Computed values

We ran PET-MAD-S 1.6 (machine-learned potential) on orthorhombic GaAl₄P₂As₃ (space group No. 44) and found that its Debye temperature derived from elastic moduli is 412.1 K.
When tetragonal VPd₂Ag (space group No. 123) is calculated with PBEsol, the Debye temperature derived from elastic moduli is 332.7 K.
We ran PBEsol on orthorhombic Zr₃Nb₃Ir₂ (space group No. 25) and found that its Debye temperature derived from elastic moduli is 310.5 K.
We ran PET-MAD-S 1.6 (machine-learned potential) on BaSrTe2 (space group R3m) and found that its Debye temperature derived from elastic moduli is 181.5 K.
We ran HSE06 on Rh2PdAl (space group P4/mmm) and found that its Debye temperature derived from elastic moduli is 394.2 K.
We ran PBEsol on rhombohedral LuRhH₆ (space group No. 166) and found that its Debye temperature derived from elastic moduli is 428.1 K.
When orthorhombic SiSSe (space group No. 24) is calculated with r²SCAN, the Debye temperature derived from elastic moduli is 283.4 K.
When trigonal Ga₇AlN₅As₃ (space group No. 156) is calculated with PBEsol, the Debye temperature derived from elastic moduli is 402.5 K.
We ran PET-OMat-S (machine-learned potential) on monoclinic In₂AlPTe₃ (space group No. 8) and found that its Debye temperature derived from elastic moduli is 191.6 K.
When monoclinic Ba₂AgAuO₄ (space group No. 12) is calculated with SevenNet-l3i5 (machine-learned potential), the Debye temperature derived from elastic moduli is 223.9 K.
When orthorhombic Mg₃Rh₂Cu (space group No. 65) is calculated with PBEsol, the Debye temperature derived from elastic moduli is 406.0 K.
We ran BEEF-vdW on PdIn2 (space group Fm-3m) and found that its Debye temperature derived from elastic moduli is 187.7 K.